Computed values

MgO (Fm-3m), Pt on Mg's site, neutral, 2 unpaired electrons
functional: DFT-PBEsol
distance from Pt to O (the 6 nearest O): 2.22 Å
stretching force constant between Pt and O (the 6 nearest O): 5.9 eV/Å²